Computed values

According to DFT (r2SCAN), ZnRu3V2 in No. 123 has an imaginary part of the interband dielectric function at 0.5 eV of 19, an imaginary part of the interband dielectric function at 0.75 eV of 35, an imaginary part of the interband dielectric function at 1 eV of 39, an imaginary part of the interband dielectric function at 1.25 eV of 41, an imaginary part of the interband dielectric function at 1.5 eV of 34 and an imaginary part of the interband dielectric function at 2 eV of 56.

According to DFT (r2SCAN), Zn2Ti2SnO7 in Cmcm has an effective mass of electrons along the crystallographic c axis of 1.3 m₀, an electron effective mass along b of 2.2 m₀ and an electron effective mass along [100] of 5.1 m₀.

According to r²SCAN+rVV10, SnH3SBr3 in Pmc21 has a conduction-band effective mass of 0.21 m₀.

According to r²SCAN+rVV10, HfAcCsS4 in No. 11 has a main component Vzz of the EFG tensor at Cs of 4.17 ×10²¹ V/m², a ηQ(Cs) of 0.46, an absolute value of the nuclear quadrupole coupling constant of cesium of 0.346 MHz, a frequency of the uppermost Cs NQR line of 0.073 MHz, a main component Vzz of the EFG tensor at Ac of 21.2 ×10²¹ V/m² and a ηQ(Ac) of 0.47.

At the DFT (r2SCAN) level, IrBiBa2O6 in No. 2 shows a valence-band separation Ev1 − Ev2 within the VBM spin channel of 0.32 eV.

According to r²SCAN+rVV10, AlNSeBr3 in P21/c has a formation enthalpy of -0.7 eV atom⁻¹.

According to r²SCAN shifted to the HSE06 gap+SOC, Bi3LiO4At2 in No. 38 has a n (E ∥ a, λ = 589 nm) of 3.05, a refractive index along the b axis at 589 nm of 3.14 and an index of refraction along c at a wavelength of 589 nm of 2.98.

At the DFT (r2SCAN) level, Rh8Zn5B4 in Cmmm shows a bulk modulus B of 217 GPa.

According to DFT (r2SCAN), InNi2Pr in No. 51 has an optical reflectivity R at 450 nm of 54 %, an optical reflectivity R at 550 nm of 55 %, an optical reflectivity R at 633 nm of 54 % and an optical reflectivity R at 650 nm of 55 %.

According to DFT (r2SCAN), Co2CaSbN in No. 63 has a logarithmic volume derivative of the magnetic moment of 3.22 and a bulk modulus under hydrostatic loading of 90.2 GPa.

At the r²SCAN+U level, NiFr6Si2O8 in No. 2 shows a nickel 3d occupation number per atom of 8.5, an occupied Ni 3d band centre relative to the VBM of -1.26 eV, a silicon 3p occupation number per atom of 0.9, an occupied Si 3p band centre relative to the VBM of -3.83 eV, an oxygen 2p occupation number per atom of 5.2 and an occupied O 2p band centre relative to the VBM of -2.46 eV.

At the r²SCAN+rVV10 level, NpNaKBr6 in No. 163 shows an electron effective mass in the ab plane of 41 m₀ and an effective mass of electrons along the crystallographic c axis of 29 m₀.